{"compound": "Ru(0001) with a quarter monolayer of atomic oxygen adsorbed at hcp hollows in a (2×2) arrangement", "system": "Cl atom (bonded to 3 Ru of the surface) of reacted ClF3 (split into Cl (on Ru) and 3 × F (on Ru)), adsorption density 0.99 nm⁻²", "method": "RPBE ΔSCF on r2SCAN+rVV10 geometries", "remark": "not checked against measurements; other products may be lower", "ΔBE(Cl 2p3/2) vs. Cl bonded to 3 F in gas-phase ClF₃, after adding the work function Φ of the adsorbate-free surface [eV]": -8.86}
{"compound": "adsorbate-free Rh(111)", "system": "Cl atom (in Cl5W; bonded to W) of reacted WCl6 (split into Cl5W (on Rh) and Cl (on Rh)), adsorption density 1.01 nm⁻²", "method": "r2SCAN ΔSCF on r2SCAN+rVV10 geometries", "remark": "not checked against measurements; other products may be lower; a charge-transfer final state, so the main line may lie higher", "Cl 2p3/2 binding energy plus the adsorbate-free surface's work function minus the 2p3/2 binding energy of Cl bonded to W in gaseous WCl₆ [eV]": -2.93, "Cl 2p3/2 BE shift due to final-state effects, referenced to Cl bound to W in WCl₆ vapor (WF of the adsorbate-free surface added to the BE) [eV]": -1.77}
{"compound": "α-cristobalite SiO2(101) with 4.9 single silanols per nm²", "system": "Cl atom (in Cl4Ta; bonded to Ta) of the adsorbed product of the step O-H* + TaCl5 → O-TaCl4* + HCl, coverage 0.61 per nm²", "method": "PBEsol ΔSCF on r2SCAN+rVV10 geometries", "remark": "not checked against measurements; the product may have lower forms", "core-level shift (CLS) of Cl 2p3/2 with respect to the mean over the distinct Cl atoms bound to Ta in the free TaCl₅ molecule [eV]": -0.63}
{"compound": "bare α-Al2O3(0001)", "system": "Cl atom (bonded to Si, and to Al of the surface) of intact adsorbed SiMe3Cl, coverage 0.73 per nm²", "method": "HSE06 ΔSCF on r2SCAN+rVV10 geometries", "remark": "not checked against measurements; at best metastable, as a reacted form is lower", "Cl 2p3/2 BE shift (ref. Si-bonded Cl in TMCS gas) [eV]": 0.66}
{"compound": "adsorbate-free Ir(111)", "system": "Cl atom (in Cl2In; bonded to In, and to Ir of the surface) of reacted InCl3 (split into Cl2In (on Ir) and Cl (on Ir)), adsorption density 0.98 nm⁻²", "method": "RPBE ΔSCF on r2SCAN+rVV10 geometries", "remark": "not checked against measurements; other products may be lower", "Cl 2p3/2 binding energy plus the adsorbate-free surface's work function minus the 2p3/2 binding energy of Cl bonded to In in gaseous InCl₃ [eV]": -2.71}
{"compound": "clean Si(100)-p(2×2) surface with asymmetric dimers", "system": "Cl atom (bonded to Si of the surface; one of 2 alike) of reacted HfCl4 (split into Cl2Hf (on Si) and 2 × Cl (on Si)), adsorption density 0.85 nm⁻²", "method": "HSE06 ΔSCF on r2SCAN+rVV10 geometries", "remark": "not checked against measurements; other products may be lower", "Cl 2p3/2 binding energy minus that of Cl bonded to Hf in gaseous HfCl₄ [eV]": -2.30}
{"compound": "AlN(0001) with 3/4 ML of F (1 ML = one per top-layer Al atom)", "system": "Cl atom (bonded to Al of the surface) of reacted SiCl4 (split into Cl3Si (on F) and Cl (on Al)), adsorption density 1.00 nm⁻²", "method": "PBEsol ΔSCF on r2SCAN+rVV10 geometries", "remark": "not checked against measurements; the slab has an unscreened polarization field; other products may be lower", "Cl 2p3/2 binding energy minus that of Cl bonded to Si in gaseous SiCl₄ [eV]": -1.07}
{"compound": "p(2×1)-O/Mo(110) (0.5 ML, threefold hollow)", "system": "Cl atom (bonded to 3 Mo of the surface) of adsorbed atomic Cl, adsorption density 0.89 nm⁻²", "method": "RPBE ΔSCF on r2SCAN+rVV10 geometries", "remark": "not checked against measurements", "Cl 2p3/2 binding energy plus the adsorbate-free surface's work function minus the 2p3/2 binding energy of Cl bonded to H in gaseous HCl [eV]": -3.54}
{"compound": "bare, unpassivated (110) RuAl", "system": "Cl atom (bonded to Al and 2 Ru of the surface) of reacted MoCl5 (split into Cl4Mo (on Al and Ru) and Cl (on Al and Ru)), adsorption density 1.00 nm⁻²", "method": "RPBE ΔSCF on r2SCAN+rVV10 geometries", "remark": "not checked against measurements; other products may be lower", "Cl 2p3/2 binding energy plus the adsorbate-free surface's work function minus the 2p3/2 binding energy of Cl bonded to H in gaseous HCl [eV]": -3.82}
{"compound": "bare Cu(111)", "system": "Cl atom (bonded to 3 Cu of the surface; one of 3 alike) of reacted AsCl3 (split into As (on Cu) and 3 × Cl (on Cu)), coverage 1.14 per nm²", "method": "RPBE ΔSCF on r2SCAN+rVV10 geometries", "remark": "not checked against measurements; other products may be lower", "Cl 2p3/2 binding energy plus the adsorbate-free surface's work function minus the 2p3/2 binding energy of Cl bonded to As in gaseous AsCl₃ [eV]": -2.94}
{"compound": "Si0.5Ge0.5(100)-(2×1), with one H on each dimer atom", "system": "Cl atom (bonded to Si of the surface) of reacted GeCl4 (split into Cl3Ge (on Ge) and Cl (on Si)), coverage 0.82 per nm²", "method": "PBEsol ΔSCF on r2SCAN+rVV10 geometries", "remark": "not checked against measurements; one random arrangement of the alloy; other products may be lower", "Cl 2p3/2 binding energy minus that of Cl bonded to Ge in gaseous GeCl₄ [eV]": -2.73}
{"compound": "bare monoclinic HfO2(-111)", "system": "Cl atom (in ClMoO2; bonded to Mo) of the adsorbed product of the step MoO2Cl2 → MoO2Cl* + Cl*, coverage 0.76 per nm²", "method": "PBEsol ΔSCF on r2SCAN+rVV10 geometries", "remark": "not checked against measurements; the product may have lower forms", "Cl 2p3/2 binding energy minus that of Cl bonded to Mo in gaseous MoO₂Cl₂ [eV]": -1.66}